Formula & System & Theory & Remark & Rice-Wang change in the work of separation per solute atom (negative if embrittling) (solute at its most stable site on either fracture surface) [eV] \\
\hline
S at the fcc Cu Σ5 (210)[001] symmetric tilt GB & A = 0.86 nm² per solute & GGA-PBEsol & only its sign in r2SCAN was checked against measurements & -1.37 \\